| formula | space group | functional | remark | ΔHf [eV/atom] |
|---|---|---|---|---|
| ordered AgAlSe1.5S0.5 | C2 | WC | doubtful: it includes the strain energy of another functional's geometry | -0.63 |